Computed values

According to r²SCAN, Ti₃Ru₂Pt in P4/mmm has an average Bader volume of Ti of 9.2 Å³, an average Bader volume of Ru of 19.9 Å³ and an average Bader volume of Pt of 21.4 Å³.
At the r²SCAN level, YScSb in P4/nmm shows an average Bader volume of Y of 18.7 Å³, an average Bader volume of Sc of 15.8 Å³ and an average Bader volume of Sb of 41.1 Å³.
According to r²SCAN+U, BaMo(BO₃)₂ in P-1 has an average Bader volume of Ba of 24.2 Å³, an average Bader volume of Mo of 10.6 Å³, an average Bader volume of B of 1.7 Å³ and an average Bader volume of O of 14.9 Å³.
At the r²SCAN level, Sc₂Ni₄Ga₃ in Cmce shows an average Bader volume of Sc of 11.1 Å³, an average Bader volume of Ni of 15.2 Å³ and an average Bader volume of Ga of 14.9 Å³.